DFT results

crystal  symmetry  functional  result
CoInZrS3  Cmcm  r2SCAN  nearest-neighbour Co–S distance 2.26 Å; nearest-neighbour Zr–S distance 2.58 Å; nearest-neighbour In–S distance 3.05 Å
ordered ZnGa1.5Al0.5  P21/m  r2SCAN  real part ε1 of the complex permittivity for 633 nm light -20; imaginary part of the dielectric function at 633 nm 43